Simulation summary

Formula; Symmetry; System; Theory; Result
intermetallic W2Al; P4_2/mnm; under biaxial strain of +1% in the (110) plane; GGA-PBE; relative change in the (110) interplanar spacing -0.704 %
TiMo3CN3; P3m1; +1.6% biaxial strain in the (0001) plane; PET-OMAD-S (machine-learned potential); "strain energy per atom 8.950 meV per atom; average in-plane stress (tensile positive) 8.897 GPa"
lithium bismuth hafnium oxide LiBiHf2O6; Fm-3m; -; MACE-MPA-0 (machine-learned potential); bulk elastic modulus 172 GPa
hafnium vanadium carbide Hf5VC4; P-3m1; -; GGA-PBEsol; "ρ_calc 11.69 g/cm3; mean nearest-neighbour distance 2.193 Å; cell parameter a 3.208 Å; cell parameter along the c axis 15.80 Å; average first-shell bond length around the Hf site 2.224 Å"